hafnium zirconate (HfZrO₄) in #65, Er-for-Hf substitution, atoms exchanged with reservoirs of the pure elements / r²SCAN with HSE06 band edges (remark: the guest's 4f shell is frozen; not checked against measurements) / formation energy (E_F = E_g/2): 0.98 eV / thermodynamically stable charge state at E_F = E_VBM + E_g/2: -1 e
zinc-blende AlP in F-43m, Fe on Al's site, with the pure elements as reservoirs / r²SCAN with HSE06 band edges (remark: not checked against measurements) / formation energy (E_F = E_g/2): 2.10 eV / thermodynamically stable charge state at E_F = E_VBM + E_g/2: 0.00 e
anatase TiO2 in I41/amd, Na on Ti's site, with the pure elements as reservoirs / r²SCAN with HSE06 band edges (remark: not checked against measurements) / formation energy (E_F = E_g/2): 8.74 eV / thermodynamically stable charge state at E_F = E_VBM + E_g/2: -3 e
zirconium(IV) oxide (ZrO₂) in #29, Cu in an interstitial position, atoms exchanged with reservoirs of the pure elements / rev-vdW-DF2 with HSE06 band edges (remark: a lower state may be missing; not checked against measurements) / formation energy (E_F = E_g/2): 3.03 eV / thermodynamically stable charge state at E_F = E_VBM + E_g/2: 1 e
indium monophosphide (InP), Cu in an interstitial position, atoms exchanged with reservoirs of the pure elements / r²SCAN+rVV10 with HSE06 band edges (remark: a lower state may be missing; not checked against measurements) / formation energy (E_F = E_g/2): 1.03 eV / thermodynamically stable charge state at E_F = E_VBM + E_g/2: 1 e
2H-tungsten(IV) sulfide in #194, O-for-S substitution, atoms exchanged with reservoirs of the pure elements / r²SCAN+rVV10 with HSE06 band edges (remark: not checked against measurements) / formation energy (E_F = E_g/2): -1.37 eV / thermodynamically stable charge state at E_F = E_VBM + E_g/2: 0.00 e
zincblende boron monoarsenide, In-for-B substitution, atoms exchanged with reservoirs of the pure elements / r²SCAN with HSE06 band edges (remark: not converged with the cell's size; not checked against measurements) / formation energy (E_F = E_g/2): 3.05 eV / thermodynamically stable charge state at E_F = E_VBM + E_g/2: 0.00 e
gallium mononitride (GaN), Mo-for-Ga substitution, atoms exchanged with reservoirs of the pure elements / rev-vdW-DF2 with HSE06 band edges (remark: not checked against measurements) / formation energy (E_F = E_g/2): 2.18 eV / thermodynamically stable charge state at E_F = E_VBM + E_g/2: 1 e
3C-carborundum in #216, W-for-C substitution, atoms exchanged with reservoirs of the pure elements / rev-vdW-DF2 with HSE06 band edges (remark: not checked against measurements) / formation energy (E_F = E_g/2): 7.90 eV / thermodynamically stable charge state at E_F = E_VBM + E_g/2: 2 e
zinc telluride (ZnTe), Si in an interstitial position, atoms exchanged with reservoirs of the pure elements / r²SCAN+rVV10 with HSE06 band edges (remark: a lower state may be missing; not checked against measurements) / formation energy (E_F = E_g/2): 4.00 eV / thermodynamically stable charge state at E_F = E_VBM + E_g/2: 0.00 e
cubic SrTiO3 in Pm-3m, Y on Ti's site, with the pure elements as reservoirs / rev-vdW-DF2 with HSE06 band edges (remark: not checked against measurements) / formation energy (E_F = E_g/2): 1.89 eV / thermodynamically stable charge state at E_F = E_VBM + E_g/2: -1 e
GeSi₃ in #115, Au in an interstitial position, chemically ordered alloy, elemental reservoirs (Δμ_i = 0 for all species) / HSE (remark: a lower state may be missing; not checked against measurements) / formation energy (E_F = E_g/2): 2.69 eV / thermodynamically stable charge state at E_F = E_VBM + E_g/2: 1 e / defect formation energy at the valence band maximum (q = +1): 2.22 eV / defect formation energy at the valence band maximum (q = 0): 2.99 eV / defect formation energy at the valence band maximum (q = -1): 3.81 eV
rutile GeO2 in P42/mnm, interstitial F, with the pure elements as reservoirs / rev-vdW-DF2 with HSE06 band edges (remark: a lower state may be missing; not checked against measurements) / formation energy (E_F = E_g/2): 2.73 eV / thermodynamically stable charge state at E_F = E_VBM + E_g/2: 1 e
gallium monophosphide (GaP), O in an interstitial position, atoms exchanged with reservoirs of the pure elements / r²SCAN with HSE06 band edges (remark: a lower state may be missing; not checked against measurements) / formation energy (E_F = E_g/2): -1.32 eV / thermodynamically stable charge state at E_F = E_VBM + E_g/2: 0.00 e
aluminium arsenide (AlAs), Pd-for-Al substitution, atoms exchanged with reservoirs of the pure elements / r²SCAN with HSE06 band edges (remark: not checked against measurements) / formation energy (E_F = E_g/2): 2.69 eV / thermodynamically stable charge state at E_F = E_VBM + E_g/2: -1 e
zircon-type hafnium(IV) silicate, Zr-for-Hf substitution, atoms exchanged with reservoirs of the pure elements / rev-vdW-DF2 with HSE06 band edges (remark: not checked against measurements) / formation energy (E_F = E_g/2): 0.15 eV / thermodynamically stable charge state at E_F = E_VBM + E_g/2: 0.00 e
rhombohedral Bi2Te3 in R-3m, As on Te's site, on the 6c site with 3 Bi + 2 Te neighbours at a mean 3.36 Å, with the pure elements as reservoirs / HSE (remark: not checked against measurements) / formation energy (E_F = E_g/2): 0.77 eV / thermodynamically stable charge state at E_F = E_VBM + E_g/2: -1 e / defect formation energy at the valence band maximum (q = -1): 1.19 eV
silicon carbodiimide nitride (Si₂CN₄) in #41, Al in an interstitial position, atoms exchanged with reservoirs of the pure elements / r²SCAN with HSE06 band edges (remark: a lower state may be missing; not checked against measurements) / formation energy (E_F = E_g/2): 2.05 eV / thermodynamically stable charge state at E_F = E_VBM + E_g/2: 0.00 e
Pb2ZrTiO6 in R3m, S on O's site, on the 9b site with 1 Ti + 1 Zr neighbours at a mean 2.05 Å, with the pure elements as reservoirs / HSE (remark: not checked against measurements) / formation energy (E_F = E_g/2): 3.21 eV / thermodynamically stable charge state at E_F = E_VBM + E_g/2: 0.00 e / defect formation energy at the valence band maximum (q = 0): 3.21 eV
FeSi-type ruthenium monosilicide in #198, Se-for-Si substitution, atoms exchanged with reservoirs of the pure elements / rev-vdW-DF2 with HSE06 band edges (remark: an unsure finite-size correction; not checked against measurements) / formation energy (E_F = E_g/2): 2.46 eV / thermodynamically stable charge state at E_F = E_VBM + E_g/2: 2 e
monoclinic As2Se3 in P21/c, interstitial P, with the pure elements as reservoirs / HSE (remark: a lower state may be missing; not checked against measurements) / formation energy (E_F = E_g/2): 1.57 eV / thermodynamically stable charge state at E_F = E_VBM + E_g/2: -1 e / defect formation energy at the valence band maximum (q = +3): -0.13 eV / defect formation energy at the valence band maximum (q = +1): 0.91 eV / defect formation energy at the valence band maximum (q = -1): 2.60 eV / defect formation energy at the valence band maximum (q = -3): 6.18 eV
monoclinic hafnium(IV) oxide, Rh-for-Hf substitution, atoms exchanged with reservoirs of the pure elements / r²SCAN with HSE06 band edges (remark: not checked against measurements) / formation energy (E_F = E_g/2): 9.39 eV / thermodynamically stable charge state at E_F = E_VBM + E_g/2: -1 e
β-trisilicon tetranitride, As in an interstitial position, atoms exchanged with reservoirs of the pure elements / r²SCAN with HSE06 band edges (remark: a lower state may be missing; not checked against measurements) / formation energy (E_F = E_g/2): 6.31 eV / thermodynamically stable charge state at E_F = E_VBM + E_g/2: 0.00 e
cubic yttrium sesquioxide, Ag in an interstitial position, atoms exchanged with reservoirs of the pure elements / HSE (remark: a lower state may be missing; not checked against measurements) / formation energy (E_F = E_g/2): 3.55 eV / thermodynamically stable charge state at E_F = E_VBM + E_g/2: 1 e / defect formation energy at the valence band maximum (q = +3): -0.50 eV / defect formation energy at the valence band maximum (q = +2): -0.14 eV / defect formation energy at the valence band maximum (q = +1): 0.72 eV
bixbyite scandium sesquioxide, H in an interstitial position, atoms exchanged with reservoirs of the pure elements / r²SCAN with HSE06 band edges (remark: a lower state may be missing; not checked against measurements) / formation energy (E_F = E_g/2): 0.24 eV / thermodynamically stable charge state at E_F = E_VBM + E_g/2: 1 e
zinc-blende GaAs in F-43m, Ta on Ga's site, with the pure elements as reservoirs / HSE (remark: a hybrid suits this metal reservoir poorly; not checked against measurements) / formation energy (E_F = E_g/2): 2.40 eV / thermodynamically stable charge state at E_F = E_VBM + E_g/2: 0.00 e / defect formation energy at the valence band maximum (q = +2): 1.72 eV / defect formation energy at the valence band maximum (q = +1): 1.84 eV / defect formation energy at the valence band maximum (q = 0): 2.40 eV
Al₇BN₈ in #8, Na-for-B substitution, chemically ordered alloy, elemental reservoirs (Δμ_i = 0 for all species) / HSE (remark: not checked against measurements) / formation energy (E_F = E_g/2): 1.59 eV / thermodynamically stable charge state at E_F = E_VBM + E_g/2: -2 e / defect formation energy at the valence band maximum (q = +1): 3.98 eV / defect formation energy at the valence band maximum (q = 0): 4.52 eV / defect formation energy at the valence band maximum (q = -1): 5.36 eV / defect formation energy at the valence band maximum (q = -2): 6.64 eV
α-aluminum(III) oxide in #167, Li in an interstitial position, atoms exchanged with reservoirs of the pure elements / HSE (remark: a lower state may be missing; not checked against measurements) / formation energy (E_F = E_g/2): 0.12 eV / thermodynamically stable charge state at E_F = E_VBM + E_g/2: 1 e / defect formation energy at the valence band maximum (q = +1): -3.94 eV
aluminium nitride (AlN), Pt in an interstitial position, atoms exchanged with reservoirs of the pure elements / HSE (remark: a lower state may be missing; a hybrid suits this metal reservoir poorly; not checked against measurements) / formation energy (E_F = E_g/2): 7.32 eV / thermodynamically stable charge state at E_F = E_VBM + E_g/2: 0.00 e / defect formation energy at the valence band maximum (q = +4): 2.97 eV / defect formation energy at the valence band maximum (q = +3): 3.42 eV / defect formation energy at the valence band maximum (q = +1): 5.50 eV / defect formation energy at the valence band maximum (q = 0): 7.32 eV
B4C in Cm, interstitial O, with the pure elements as reservoirs / HSE (remark: a lower state may be missing; not checked against measurements) / formation energy (E_F = E_g/2): -1.78 eV / thermodynamically stable charge state at E_F = E_VBM + E_g/2: 0.00 e / defect formation energy at the valence band maximum (q = 0): -1.78 eV
Al₃N₄Y in #8, Ni in an interstitial position, chemically ordered alloy, elemental reservoirs (Δμ_i = 0 for all species) / r²SCAN with HSE06 band edges (remark: a lower state may be missing; not checked against measurements) / formation energy (E_F = E_g/2): 1.86 eV / thermodynamically stable charge state at E_F = E_VBM + E_g/2: 1 e
bixbyite diindium trioxide in #206, Sb-for-In substitution, Wyckoff 8a site with 6 O neighbours, mean distance 2.18 Å, chemical potentials set to the elemental phases / HSE (remark: not checked against measurements) / formation energy (E_F = E_g/2): -1.45 eV / thermodynamically stable charge state at E_F = E_VBM + E_g/2: 2 e / defect formation energy at the valence band maximum (q = +2): -4.05 eV